Calculations on TaC (space group Fm-3m) (in tension along [110], other stresses relaxed) with r2SCAN (remark: past the first instability in r2SCAN) yield a minimum Ta–C distance at maximum stress among atoms that are neighbors in the unstrained crystal of 2.12 Å and a d_max(Ta–C) at peak stress over pairs that are neighbors at zero strain of 2.61 Å.